Relaxed structures from a DFT study of Ni at the Σ13 (510)[001] symmetric tilt grain boundary in fcc Cu

They can include metastable forms and reference structures, such as a clean host or a free molecule. Learned potentials proposed many of the starting structures, and made any amorphous part.

A periodic cell (Cu203Ni), relaxed in r2SCAN with the first 36 atoms held:
204
Lattice="10.727 0 0 0 9.1162 0 0 0 24.288" pbc="T T T"
Cu 2.682 0.606 0
Cu 6.257 0.606 0
Cu 9.833 0.606 0
Cu 0.894 4.289 0
Cu 4.47 4.289 0
Cu 8.045 4.289 0
Cu 2.682 6.128 0
Cu 6.257 6.128 0
Cu 9.833 6.128 0
Cu 0.894 7.963 0
Cu 4.47 7.963 0
Cu 8.045 7.963 0
Cu 2.682 2.718 1.156
Cu 6.257 2.718 1.156
Cu 9.833 2.718 1.156
Cu 0.894 0.916 1.518
Cu 4.47 0.916 1.518
Cu 8.045 0.916 1.518
Cu 2.682 8.123 1.769
Cu 6.257 8.123 1.769
Cu 9.833 8.123 1.769
Cu 0.894 6.397 1.901
Cu 4.47 6.397 1.901
Cu 8.045 6.397 1.901
Cu 0.894 6.397 22.387
Cu 4.47 6.397 22.387
Cu 8.045 6.397 22.387
Cu 2.682 8.123 22.519
Cu 6.257 8.123 22.519
Cu 9.833 8.123 22.519
Cu 0.894 0.916 22.77
Cu 4.47 0.916 22.77
Cu 8.045 0.916 22.77
Cu 2.682 2.718 23.132
Cu 6.257 2.718 23.132
Cu 9.833 2.718 23.132
Cu 2.682 4.81 2.246
Cu 6.258 4.81 2.247
Cu 9.833 4.81 2.246
Cu 0.895 3.079 2.748
Cu 4.471 3.079 2.748
Cu 8.046 3.079 2.748
Cu 2.683 1.214 3.155
Cu 6.258 1.214 3.156
Cu 9.835 1.214 3.155
Cu 0.896 8.515 3.487
Cu 4.471 8.515 3.489
Cu 8.047 8.516 3.489
Cu 2.683 6.788 3.809
Cu 6.259 6.788 3.81
Cu 9.834 6.788 3.81
Cu 0.896 5.118 4.113
Cu 4.472 5.118 4.114
Cu 8.047 5.117 4.114
Cu 2.684 3.383 4.452
Cu 6.26 3.382 4.452
Cu 9.836 3.383 4.452
Cu 0.897 1.587 4.831
Cu 4.472 1.588 4.83
Cu 8.049 1.588 4.83
Cu 2.684 8.915 5.215
Cu 6.261 8.915 5.216
Cu 9.838 8.915 5.216
Cu 0.897 7.161 5.59
Cu 4.473 7.16 5.596
Cu 8.05 7.16 5.596
Cu 2.685 5.424 5.925
Cu 6.262 5.422 5.926
Cu 9.838 5.424 5.925
Cu 0.898 3.696 6.225
Cu 4.473 3.694 6.224
Cu 8.051 3.695 6.224
Cu 2.684 1.955 6.555
Cu 6.262 1.955 6.555
Cu 9.84 1.955 6.555
Cu 0.899 0.192 6.94
Cu 4.474 0.199 6.934
Cu 8.051 0.199 6.934
Cu 2.681 7.531 7.322
Cu 6.263 7.526 7.322
Cu 9.845 7.531 7.322
Cu 0.9 5.748 7.695
Cu 4.475 5.734 7.7
Cu 8.052 5.734 7.7
Cu 2.683 4.001 8.035
Cu 6.264 3.996 8.034
Cu 9.844 4.001 8.035
Cu 0.901 2.326 8.338
Cu 4.471 2.325 8.336
Cu 8.059 2.325 8.336
Cu 2.679 0.587 8.656
Cu 6.265 0.601 8.66
Cu 9.849 0.587 8.655
Ni 0.901 7.896 8.991
Cu 4.478 7.903 8.992
Cu 8.052 7.901 8.992
Cu 6.263 6.029 9.408
Cu 2.676 6.051 9.388
Cu 9.851 6.051 9.388
Cu 0.902 4.309 9.902
Cu 4.465 4.303 9.897
Cu 8.064 4.303 9.897
Cu 2.682 2.71 10.239
Cu 6.265 2.721 10.241
Cu 9.849 2.711 10.24
Cu 0.902 0.972 10.367
Cu 4.476 0.992 10.374
Cu 8.056 0.992 10.374
Cu 2.681 8.2 10.62
Cu 6.266 8.194 10.63
Cu 9.85 8.201 10.62
Cu 0.9 6.407 10.981
Cu 4.461 6.395 10.984
Cu 8.067 6.395 10.984
Cu 2.689 1.148 12.144
Cu 9.844 1.148 12.144
Cu 6.266 1.15 12.141
Cu 0.903 2.978 12.139
Cu 4.475 2.984 12.14
Cu 8.057 2.985 12.14
Cu 2.682 4.822 12.148
Cu 6.265 4.824 12.114
Cu 0.903 8.509 12.15
Cu 4.475 8.507 12.141
Cu 8.058 8.506 12.142
Cu 9.848 4.822 12.15
Cu 0.904 6.395 13.296
Cu 4.486 6.395 13.296
Cu 8.048 6.395 13.296
Cu 2.693 8.196 13.664
Cu 6.267 8.199 13.66
Cu 9.841 8.196 13.664
Cu 0.903 0.991 13.915
Cu 4.479 0.99 13.911
Cu 8.054 0.99 13.911
Cu 2.692 2.716 14.044
Cu 6.267 2.718 14.04
Cu 9.842 2.716 14.044
Cu 0.905 4.303 14.384
Cu 4.481 4.304 14.386
Cu 8.055 4.304 14.386
Cu 2.693 6.034 14.887
Cu 6.266 6.036 14.893
Cu 9.84 6.033 14.886
Cu 0.903 7.899 15.295
Cu 4.479 7.899 15.298
Cu 8.053 7.9 15.297
Cu 2.691 0.599 15.631
Cu 6.265 0.599 15.629
Cu 9.839 0.599 15.631
Cu 0.901 2.328 15.952
Cu 4.478 2.328 15.951
Cu 8.052 2.328 15.951
Cu 2.69 3.996 16.254
Cu 6.265 3.996 16.254
Cu 9.841 3.996 16.254
Cu 0.901 5.732 16.59
Cu 4.476 5.732 16.593
Cu 8.053 5.732 16.593
Cu 2.688 7.526 16.968
Cu 6.265 7.527 16.971
Cu 9.841 7.526 16.967
Cu 0.9 0.2 17.354
Cu 4.476 0.2 17.356
Cu 8.051 0.2 17.356
Cu 2.687 1.954 17.735
Cu 6.263 1.953 17.735
Cu 9.838 1.954 17.735
Cu 0.898 3.693 18.067
Cu 4.474 3.692 18.067
Cu 8.05 3.692 18.067
Cu 2.686 5.421 18.363
Cu 6.262 5.421 18.363
Cu 9.839 5.421 18.362
Cu 0.898 7.16 18.695
Cu 4.473 7.16 18.695
Cu 8.051 7.16 18.695
Cu 2.685 8.914 19.074
Cu 6.261 8.913 19.076
Cu 9.837 8.914 19.073
Cu 0.896 1.586 19.461
Cu 4.472 1.586 19.462
Cu 8.048 1.586 19.462
Cu 2.684 3.381 19.837
Cu 6.26 3.381 19.837
Cu 9.835 3.381 19.837
Cu 0.896 5.117 20.176
Cu 4.471 5.117 20.175
Cu 8.047 5.117 20.175
Cu 2.684 6.786 20.479
Cu 6.26 6.786 20.479
Cu 9.835 6.786 20.479
Cu 0.896 8.514 20.801
Cu 4.471 8.515 20.801
Cu 8.047 8.514 20.801
Cu 2.683 1.213 21.134
Cu 6.259 1.213 21.134
Cu 9.834 1.213 21.134
Cu 0.894 3.078 21.54
Cu 4.47 3.079 21.54
Cu 8.046 3.079 21.54
Cu 2.681 4.809 22.043
Cu 6.256 4.809 22.043
Cu 9.832 4.809 22.043

A periodic cell (Cu203Ni), relaxed in r2SCAN with the first 36 atoms held:
204
Lattice="10.727 0 0 0 9.1162 0 0 0 24.288" pbc="T T T"
Cu 2.682 0.606 0
Cu 6.257 0.606 0
Cu 9.833 0.606 0
Cu 0.894 4.289 0
Cu 4.47 4.289 0
Cu 8.045 4.289 0
Cu 2.682 6.128 0
Cu 6.257 6.128 0
Cu 9.833 6.128 0
Cu 0.894 7.963 0
Cu 4.47 7.963 0
Cu 8.045 7.963 0
Cu 2.682 2.718 1.156
Cu 6.257 2.718 1.156
Cu 9.833 2.718 1.156
Cu 0.894 0.916 1.518
Cu 4.47 0.916 1.518
Cu 8.045 0.916 1.518
Cu 2.682 8.123 1.769
Cu 6.257 8.123 1.769
Cu 9.833 8.123 1.769
Cu 0.894 6.397 1.901
Cu 4.47 6.397 1.901
Cu 8.045 6.397 1.901
Cu 0.894 6.397 22.387
Cu 4.47 6.397 22.387
Cu 8.045 6.397 22.387
Cu 2.682 8.123 22.519
Cu 6.257 8.123 22.519
Cu 9.833 8.123 22.519
Cu 0.894 0.916 22.77
Cu 4.47 0.916 22.77
Cu 8.045 0.916 22.77
Cu 2.682 2.718 23.132
Cu 6.257 2.718 23.132
Cu 9.833 2.718 23.132
Cu 2.683 4.81 2.246
Cu 6.258 4.81 2.247
Cu 9.833 4.81 2.246
Cu 0.895 3.08 2.748
Cu 4.471 3.079 2.748
Cu 8.046 3.079 2.748
Cu 2.683 1.214 3.154
Cu 6.259 1.214 3.156
Cu 9.834 1.214 3.155
Cu 0.896 8.515 3.488
Cu 4.471 8.515 3.489
Cu 8.047 8.515 3.489
Cu 2.683 6.787 3.81
Cu 6.259 6.788 3.811
Cu 9.834 6.787 3.81
Cu 0.896 5.118 4.114
Cu 4.472 5.118 4.114
Cu 8.047 5.118 4.114
Cu 2.684 3.382 4.452
Cu 6.26 3.382 4.452
Cu 9.836 3.382 4.452
Cu 0.897 1.588 4.828
Cu 4.472 1.588 4.83
Cu 8.049 1.588 4.83
Cu 2.686 8.916 5.215
Cu 6.261 8.915 5.217
Cu 9.836 8.916 5.215
Cu 0.898 7.161 5.593
Cu 4.474 7.16 5.596
Cu 8.05 7.16 5.596
Cu 2.686 5.422 5.927
Cu 6.262 5.422 5.927
Cu 9.837 5.423 5.927
Cu 0.898 3.693 6.227
Cu 4.473 3.694 6.225
Cu 8.051 3.694 6.225
Cu 2.685 1.955 6.555
Cu 6.262 1.956 6.556
Cu 9.84 1.955 6.556
Cu 0.899 0.202 6.931
Cu 4.473 0.201 6.936
Cu 8.052 0.201 6.936
Cu 2.686 7.531 7.32
Cu 6.263 7.526 7.324
Cu 9.84 7.531 7.32
Cu 0.9 5.739 7.697
Cu 4.475 5.732 7.701
Cu 8.052 5.733 7.701
Cu 2.684 3.997 8.037
Cu 6.264 3.997 8.037
Cu 9.844 3.997 8.037
Cu 4.476 2.327 8.337
Cu 8.054 2.327 8.338
Cu 0.902 2.322 8.35
Cu 2.681 0.603 8.665
Cu 6.265 0.599 8.661
Cu 9.848 0.603 8.666
Cu 0.902 7.916 8.996
Cu 4.475 7.903 8.994
Cu 8.055 7.903 8.994
Cu 2.683 6.039 9.397
Cu 6.264 6.028 9.409
Cu 9.845 6.04 9.398
Cu 0.901 4.305 9.905
Cu 4.464 4.298 9.905
Cu 8.067 4.298 9.905
Cu 2.675 2.697 10.237
Cu 6.266 2.721 10.244
Cu 9.855 2.696 10.236
Ni 0.903 0.979 10.383
Cu 4.481 0.994 10.378
Cu 8.052 0.992 10.377
Cu 2.684 8.21 10.626
Cu 6.266 8.194 10.63
Cu 9.848 8.21 10.626
Cu 0.901 6.4 10.988
Cu 4.465 6.396 10.986
Cu 8.063 6.397 10.985
Cu 2.683 1.145 12.138
Cu 6.266 1.15 12.144
Cu 9.85 1.145 12.138
Cu 0.902 2.962 12.13
Cu 4.473 2.983 12.142
Cu 8.059 2.982 12.142
Cu 2.678 4.821 12.137
Cu 6.265 4.823 12.112
Cu 9.851 4.821 12.134
Cu 0.903 8.51 12.145
Cu 4.476 8.506 12.144
Cu 8.057 8.506 12.145
Cu 0.902 6.397 13.301
Cu 4.481 6.393 13.296
Cu 8.052 6.392 13.296
Cu 2.69 8.196 13.662
Cu 6.267 8.196 13.66
Cu 9.843 8.196 13.662
Cu 0.903 0.99 13.915
Cu 4.477 0.992 13.91
Cu 8.056 0.992 13.91
Cu 2.69 2.715 14.04
Cu 6.267 2.718 14.042
Cu 9.844 2.715 14.041
Cu 0.904 4.301 14.379
Cu 4.479 4.302 14.386
Cu 8.057 4.302 14.387
Cu 2.692 6.033 14.889
Cu 6.266 6.034 14.89
Cu 9.841 6.034 14.889
Cu 0.902 7.9 15.297
Cu 4.478 7.9 15.295
Cu 8.053 7.9 15.295
Cu 2.69 0.6 15.629
Cu 6.265 0.6 15.628
Cu 9.841 0.599 15.629
Cu 0.901 2.327 15.952
Cu 4.477 2.327 15.951
Cu 8.053 2.327 15.951
Cu 2.689 3.995 16.253
Cu 6.265 3.995 16.254
Cu 9.841 3.995 16.253
Cu 0.901 5.731 16.59
Cu 4.477 5.732 16.592
Cu 8.052 5.732 16.593
Cu 2.689 7.527 16.968
Cu 6.264 7.527 16.967
Cu 9.839 7.527 16.968
Cu 0.9 0.199 17.356
Cu 4.475 0.2 17.355
Cu 8.052 0.2 17.355
Cu 2.687 1.953 17.736
Cu 6.263 1.953 17.735
Cu 9.838 1.953 17.736
Cu 0.898 3.692 18.067
Cu 4.474 3.692 18.067
Cu 8.05 3.692 18.067
Cu 2.686 5.421 18.362
Cu 6.262 5.421 18.362
Cu 9.838 5.421 18.362
Cu 0.898 7.159 18.694
Cu 4.474 7.16 18.694
Cu 8.049 7.16 18.694
Cu 2.685 8.913 19.075
Cu 6.261 8.913 19.074
Cu 9.837 8.913 19.075
Cu 0.896 1.586 19.462
Cu 4.472 1.586 19.462
Cu 8.047 1.586 19.462
Cu 2.684 3.381 19.837
Cu 6.26 3.381 19.837
Cu 9.835 3.38 19.837
Cu 0.896 5.117 20.175
Cu 4.471 5.117 20.175
Cu 8.047 5.117 20.175
Cu 2.684 6.786 20.479
Cu 6.26 6.786 20.479
Cu 9.835 6.786 20.478
Cu 0.895 8.514 20.801
Cu 4.471 8.514 20.8
Cu 8.047 8.514 20.801
Cu 2.683 1.213 21.134
Cu 6.259 1.213 21.134
Cu 9.834 1.213 21.134
Cu 0.894 3.079 21.54
Cu 4.47 3.079 21.54
Cu 8.046 3.079 21.54
Cu 2.681 4.809 22.043
Cu 6.257 4.809 22.043
Cu 9.832 4.81 22.043

A periodic cell (Cu203Ni), relaxed in r2SCAN with the first 36 atoms held:
204
Lattice="10.727 0 0 0 9.1162 0 0 0 24.288" pbc="T T T"
Cu 2.682 0.606 0
Cu 6.257 0.606 0
Cu 9.833 0.606 0
Cu 0.894 4.289 0
Cu 4.47 4.289 0
Cu 8.045 4.289 0
Cu 2.682 6.128 0
Cu 6.257 6.128 0
Cu 9.833 6.128 0
Cu 0.894 7.963 0
Cu 4.47 7.963 0
Cu 8.045 7.963 0
Cu 2.682 2.718 1.156
Cu 6.257 2.718 1.156
Cu 9.833 2.718 1.156
Cu 0.894 0.916 1.518
Cu 4.47 0.916 1.518
Cu 8.045 0.916 1.518
Cu 2.682 8.123 1.769
Cu 6.257 8.123 1.769
Cu 9.833 8.123 1.769
Cu 0.894 6.397 1.901
Cu 4.47 6.397 1.901
Cu 8.045 6.397 1.901
Cu 0.894 6.397 22.387
Cu 4.47 6.397 22.387
Cu 8.045 6.397 22.387
Cu 2.682 8.123 22.519
Cu 6.257 8.123 22.519
Cu 9.833 8.123 22.519
Cu 0.894 0.916 22.77
Cu 4.47 0.916 22.77
Cu 8.045 0.916 22.77
Cu 2.682 2.718 23.132
Cu 6.257 2.718 23.132
Cu 9.833 2.718 23.132
Cu 2.682 4.81 2.249
Cu 6.257 4.81 2.247
Cu 9.834 4.81 2.248
Cu 0.896 3.079 2.748
Cu 4.47 3.079 2.748
Cu 8.046 3.079 2.748
Cu 2.683 1.214 3.154
Cu 6.258 1.214 3.156
Cu 9.835 1.214 3.156
Cu 0.895 8.515 3.488
Cu 4.471 8.515 3.488
Cu 8.047 8.515 3.489
Cu 2.683 6.788 3.81
Cu 6.259 6.788 3.811
Cu 9.835 6.788 3.811
Cu 0.897 5.118 4.114
Cu 4.471 5.118 4.114
Cu 8.047 5.117 4.114
Cu 2.684 3.38 4.456
Cu 6.259 3.382 4.452
Cu 9.837 3.382 4.452
Cu 0.899 1.586 4.83
Cu 4.471 1.586 4.829
Cu 8.048 1.587 4.829
Cu 2.685 8.916 5.213
Cu 6.259 8.916 5.217
Cu 9.838 8.916 5.217
Cu 0.899 7.162 5.594
Cu 4.472 7.162 5.594
Cu 8.049 7.159 5.595
Cu 2.686 5.426 5.927
Cu 6.26 5.421 5.926
Cu 9.838 5.422 5.926
Cu 0.901 3.693 6.224
Cu 4.472 3.692 6.225
Cu 8.05 3.693 6.224
Cu 2.687 1.948 6.565
Cu 6.261 1.954 6.554
Cu 9.839 1.954 6.554
Cu 0.906 0.201 6.939
Cu 4.468 0.201 6.939
Cu 8.05 0.199 6.933
Cu 2.688 7.542 7.323
Cu 6.261 7.528 7.32
Cu 9.84 7.528 7.32
Cu 0.901 5.736 7.696
Cu 4.473 5.735 7.696
Cu 8.051 5.73 7.698
Cu 2.687 3.999 8.032
Cu 6.258 3.993 8.035
Cu 9.845 3.994 8.035
Cu 0.911 2.317 8.336
Cu 4.466 2.317 8.336
Cu 8.053 2.327 8.336
Ni 2.688 0.598 8.653
Cu 6.266 0.601 8.658
Cu 9.839 0.599 8.658
Cu 0.908 7.91 8.989
Cu 4.471 7.911 8.989
Cu 8.052 7.9 8.992
Cu 2.688 6.039 9.395
Cu 6.261 6.034 9.397
Cu 9.842 6.034 9.397
Cu 0.909 4.302 9.899
Cu 4.469 4.301 9.899
Cu 8.052 4.299 9.899
Cu 2.689 2.694 10.224
Cu 6.259 2.714 10.241
Cu 9.846 2.714 10.241
Cu 0.911 0.981 10.367
Cu 4.469 0.981 10.366
Cu 8.054 0.993 10.377
Cu 2.69 8.212 10.616
Cu 6.263 8.197 10.626
Cu 9.844 8.197 10.627
Cu 0.902 6.398 10.983
Cu 4.474 6.398 10.983
Cu 8.052 6.394 10.985
Cu 6.262 1.148 12.141
Cu 9.845 1.148 12.142
Cu 2.691 1.152 12.145
Cu 0.905 2.981 12.141
Cu 4.475 2.982 12.141
Cu 8.053 2.982 12.142
Cu 2.689 4.818 12.105
Cu 6.262 4.82 12.131
Cu 9.843 4.82 12.135
Cu 0.908 8.506 12.144
Cu 4.473 8.506 12.144
Cu 8.054 8.505 12.143
Cu 0.909 6.393 13.295
Cu 4.474 6.393 13.295
Cu 8.054 6.393 13.296
Cu 2.691 8.197 13.667
Cu 6.265 8.195 13.659
Cu 9.844 8.195 13.659
Cu 0.904 0.99 13.913
Cu 4.478 0.99 13.913
Cu 8.054 0.99 13.91
Cu 2.691 2.718 14.043
Cu 6.266 2.716 14.042
Cu 9.843 2.716 14.042
Cu 0.904 4.303 14.387
Cu 4.48 4.303 14.387
Cu 8.056 4.302 14.386
Cu 2.691 6.032 14.893
Cu 6.265 6.033 14.888
Cu 9.843 6.033 14.887
Cu 0.901 7.899 15.297
Cu 4.479 7.899 15.298
Cu 8.053 7.899 15.293
Cu 2.689 0.599 15.631
Cu 6.265 0.598 15.628
Cu 9.841 0.598 15.628
Cu 0.9 2.327 15.952
Cu 4.477 2.327 15.952
Cu 8.053 2.326 15.951
Cu 2.689 3.994 16.256
Cu 6.266 3.995 16.255
Cu 9.84 3.995 16.255
Cu 0.9 5.731 16.593
Cu 4.477 5.731 16.593
Cu 8.052 5.732 16.591
Cu 2.688 7.526 16.968
Cu 6.266 7.526 16.968
Cu 9.839 7.526 16.968
Cu 0.899 0.2 17.356
Cu 4.476 0.2 17.356
Cu 8.051 0.199 17.354
Cu 2.687 1.952 17.737
Cu 6.263 1.952 17.736
Cu 9.837 1.952 17.735
Cu 0.898 3.691 18.067
Cu 4.475 3.691 18.067
Cu 8.05 3.691 18.067
Cu 2.687 5.421 18.362
Cu 6.263 5.421 18.363
Cu 9.837 5.421 18.363
Cu 0.898 7.16 18.694
Cu 4.474 7.16 18.694
Cu 8.05 7.159 18.695
Cu 2.685 8.912 19.075
Cu 6.262 8.913 19.074
Cu 9.836 8.913 19.074
Cu 0.896 1.586 19.462
Cu 4.472 1.586 19.462
Cu 8.048 1.585 19.462
Cu 2.684 3.381 19.837
Cu 6.26 3.38 19.837
Cu 9.835 3.38 19.837
Cu 0.895 5.118 20.175
Cu 4.471 5.117 20.175
Cu 8.047 5.117 20.175
Cu 2.684 6.786 20.479
Cu 6.259 6.786 20.479
Cu 9.835 6.786 20.479
Cu 0.895 8.514 20.801
Cu 4.471 8.514 20.801
Cu 8.047 8.514 20.801
Cu 2.683 1.212 21.134
Cu 6.258 1.213 21.134
Cu 9.834 1.213 21.134
Cu 0.894 3.079 21.54
Cu 4.47 3.079 21.54
Cu 8.046 3.079 21.54
Cu 2.681 4.809 22.043
Cu 6.256 4.809 22.043
Cu 9.832 4.809 22.043

A periodic cell (Cu203Ni), relaxed in r2SCAN with the first 36 atoms held:
204
Lattice="10.727 0 0 0 9.1162 0 0 0 24.288" pbc="T T T"
Cu 2.682 0.606 0
Cu 6.257 0.606 0
Cu 9.833 0.606 0
Cu 0.894 4.289 0
Cu 4.47 4.289 0
Cu 8.045 4.289 0
Cu 2.682 6.128 0
Cu 6.257 6.128 0
Cu 9.833 6.128 0
Cu 0.894 7.963 0
Cu 4.47 7.963 0
Cu 8.045 7.963 0
Cu 2.682 2.718 1.156
Cu 6.257 2.718 1.156
Cu 9.833 2.718 1.156
Cu 0.894 0.916 1.518
Cu 4.47 0.916 1.518
Cu 8.045 0.916 1.518
Cu 2.682 8.123 1.769
Cu 6.257 8.123 1.769
Cu 9.833 8.123 1.769
Cu 0.894 6.397 1.901
Cu 4.47 6.397 1.901
Cu 8.045 6.397 1.901
Cu 0.894 6.397 22.387
Cu 4.47 6.397 22.387
Cu 8.045 6.397 22.387
Cu 2.682 8.123 22.519
Cu 6.257 8.123 22.519
Cu 9.833 8.123 22.519
Cu 0.894 0.916 22.77
Cu 4.47 0.916 22.77
Cu 8.045 0.916 22.77
Cu 2.682 2.718 23.132
Cu 6.257 2.718 23.132
Cu 9.833 2.718 23.132
Cu 2.682 4.81 2.246
Cu 6.258 4.81 2.247
Cu 9.833 4.81 2.246
Cu 0.895 3.079 2.747
Cu 4.471 3.079 2.747
Cu 8.046 3.079 2.748
Cu 2.683 1.214 3.155
Cu 6.259 1.214 3.155
Cu 9.834 1.213 3.155
Cu 0.895 8.515 3.488
Cu 4.471 8.515 3.489
Cu 8.046 8.515 3.489
Cu 2.683 6.787 3.811
Cu 6.259 6.787 3.81
Cu 9.834 6.787 3.81
Cu 0.896 5.116 4.113
Cu 4.472 5.116 4.113
Cu 8.047 5.117 4.114
Cu 2.684 3.381 4.452
Cu 6.26 3.382 4.452
Cu 9.835 3.381 4.452
Cu 0.897 1.587 4.829
Cu 4.473 1.587 4.829
Cu 8.048 1.587 4.83
Cu 2.685 8.914 5.215
Cu 6.261 8.914 5.216
Cu 9.836 8.915 5.216
Cu 0.897 7.159 5.594
Cu 4.474 7.159 5.594
Cu 8.049 7.159 5.596
Cu 2.686 5.421 5.927
Cu 6.261 5.421 5.926
Cu 9.837 5.421 5.926
Cu 0.899 3.693 6.226
Cu 4.474 3.693 6.225
Cu 8.05 3.693 6.226
Cu 2.686 1.955 6.554
Cu 6.262 1.954 6.556
Cu 9.838 1.954 6.556
Cu 0.898 0.199 6.934
Cu 4.475 0.2 6.934
Cu 8.051 0.199 6.936
Cu 2.688 7.527 7.32
Cu 6.263 7.528 7.322
Cu 9.839 7.527 7.322
Cu 0.9 5.733 7.699
Cu 4.476 5.733 7.699
Cu 8.051 5.732 7.7
Cu 2.688 3.995 8.041
Cu 6.262 3.996 8.037
Cu 9.841 3.997 8.037
Cu 0.902 2.326 8.341
Cu 4.476 2.326 8.34
Cu 8.053 2.325 8.339
Cu 2.688 0.6 8.657
Cu 6.263 0.6 8.665
Cu 9.843 0.6 8.666
Cu 0.902 7.903 8.994
Cu 4.476 7.903 8.994
Cu 8.053 7.901 8.998
Cu 2.688 6.04 9.4
Cu 6.262 6.033 9.402
Cu 9.842 6.034 9.402
Cu 0.909 4.303 9.907
Cu 4.471 4.303 9.907
Cu 8.053 4.301 9.901
Cu 6.262 2.716 10.247
Cu 9.845 2.716 10.247
Cu 2.69 2.704 10.261
Cu 0.911 0.993 10.387
Cu 4.47 0.993 10.386
Cu 8.054 0.992 10.381
Cu 2.691 8.21 10.629
Cu 6.263 8.195 10.635
Cu 9.845 8.195 10.636
Cu 0.904 6.399 10.99
Cu 4.474 6.399 10.99
Cu 8.053 6.391 10.99
Ni 2.691 1.132 12.149
Cu 6.266 1.148 12.147
Cu 9.842 1.148 12.148
Cu 0.918 2.962 12.146
Cu 4.462 2.963 12.145
Cu 8.054 2.984 12.145
Cu 2.689 4.82 12.136
Cu 6.251 4.812 12.139
Cu 9.855 4.811 12.137
Cu 0.912 8.513 12.148
Cu 4.47 8.514 12.147
Cu 8.054 8.504 12.148
Cu 0.905 6.399 13.3
Cu 4.475 6.398 13.299
Cu 8.055 6.391 13.3
Cu 2.692 8.208 13.666
Cu 6.263 8.195 13.66
Cu 9.846 8.195 13.66
Cu 0.912 0.992 13.908
Cu 4.471 0.992 13.908
Cu 8.054 0.992 13.913
Cu 2.691 2.707 14.03
Cu 6.263 2.718 14.043
Cu 9.845 2.718 14.043
Cu 0.912 4.304 14.382
Cu 4.473 4.303 14.382
Cu 8.055 4.302 14.388
Cu 2.691 6.039 14.893
Cu 6.264 6.033 14.889
Cu 9.844 6.033 14.89
Cu 0.903 7.902 15.298
Cu 4.477 7.903 15.298
Cu 8.053 7.902 15.294
Cu 2.69 0.602 15.634
Cu 6.263 0.601 15.626
Cu 9.843 0.601 15.626
Cu 4.476 2.328 15.95
Cu 0.902 2.328 15.95
Cu 8.053 2.328 15.952
Cu 2.69 3.995 16.25
Cu 6.264 3.996 16.253
Cu 9.843 3.996 16.254
Cu 0.901 5.732 16.593
Cu 4.477 5.732 16.592
Cu 8.052 5.733 16.591
Cu 2.689 7.528 16.97
Cu 6.265 7.528 16.966
Cu 9.84 7.528 16.966
Cu 0.9 0.202 17.356
Cu 4.476 0.202 17.356
Cu 8.051 0.201 17.354
Cu 2.687 1.954 17.737
Cu 6.262 1.954 17.735
Cu 9.839 1.953 17.735
Cu 0.899 3.692 18.067
Cu 4.474 3.692 18.066
Cu 8.05 3.693 18.066
Cu 2.687 5.422 18.361
Cu 6.262 5.422 18.362
Cu 9.838 5.422 18.362
Cu 0.898 7.16 18.695
Cu 4.474 7.16 18.694
Cu 8.05 7.16 18.693
Cu 2.685 8.913 19.075
Cu 6.261 8.913 19.074
Cu 9.837 8.914 19.074
Cu 0.896 1.586 19.463
Cu 4.472 1.587 19.462
Cu 8.048 1.586 19.461
Cu 2.684 3.382 19.837
Cu 6.26 3.381 19.837
Cu 9.835 3.381 19.837
Cu 0.896 5.118 20.175
Cu 4.471 5.118 20.175
Cu 8.047 5.118 20.175
Cu 2.684 6.786 20.479
Cu 6.26 6.786 20.479
Cu 9.835 6.786 20.479
Cu 0.896 8.514 20.801
Cu 4.471 8.514 20.801
Cu 8.047 8.514 20.8
Cu 2.683 1.213 21.134
Cu 6.259 1.213 21.134
Cu 9.834 1.213 21.134
Cu 0.894 3.079 21.541
Cu 4.47 3.079 21.54
Cu 8.046 3.079 21.54
Cu 2.681 4.81 22.043
Cu 6.257 4.809 22.043
Cu 9.832 4.81 22.043
